DFT results

At the DFT (r2SCAN) level, Ca7GdOF15 [P-6m2] shows a heat of formation of -3.99 eV per atom. According to DFT (r2SCAN), Y5CSe4 [I4/m] has a heat of formation of -1.78 eV per atom. According to r2SCAN+rVV10, SrLaInSeS3 [Pmc21] has a heat of formation of -1.87 eV per atom. According to r2SCAN+rVV10, TlSc2S3 [P-3m1] has a heat of formation of -1.79 eV per atom. According to DFT (r2SCAN), GeW2O6 [P42/mnm] has a heat of formation of -1.97 eV per atom. At the DFT (r2SCAN) level, RhCuAl2 [Cmme] shows a heat of formation of -0.75 eV per atom. At the r2SCAN+rVV10 level, CsRh4Pd6Zn4As4 [I4/mmm] shows a heat of formation of -0.56 eV per atom. According to r2SCAN+rVV10, CaCdP2S6 [C2] has a heat of formation of -0.87 eV per atom. At the DFT (r2SCAN) level, TaPd3H [I4mm] shows a heat of formation of -0.24 eV per atom. At the DFT (r2SCAN) level, CuGeAsS [R3m] shows a heat of formation of -0.26 eV per atom. According to DFT (r2SCAN), Zn12As7Te2 [P1] has a heat of formation of -0.26 eV per atom. At the DFT (r2SCAN) level, BaLaMg4Cu18 [P-6m2] shows a heat of formation of -0.09 eV per atom.